compound, case, theory, remark, result
freestanding (001)-oriented tetragonal ZrO2 (P42/nmc) thin film with a thickness of 6 cation layers, "indices for (a, b, c) = (3.6, 3.6, 5.2) Å, 2 H2O(ads) per 26 Å² on each side", PBEsol on r2SCAN+rVV10 geometries, "the same calculation in r2SCAN+rVV10 missed its lab check; the film left that phase as it relaxed, and what it became depends on the search", [E(slab + n H2O) − E(bare slab) − n E(H2O)]/n -1.397 eV
freestanding (110)-oriented tetragonal HfO2 (P42/nmc) thin film with a thickness of 2 cation layers, "both surfaces with 2 × (2 F in place of one O) per 26 Å² cell each, indexed to a 3.6 Å × 3.6 Å × 5.2 Å cell", HSE06 on r2SCAN+rVV10 geometries, "not checked against measurements; the film left that phase as it relaxed, and what it became depends on the search; the bare film was held to its symmetry", "formation energy of the F-substituted slab from the clean slab and HF with loss of H2O, per O replaced by 2 F (negative if favourable) -3.529 eV"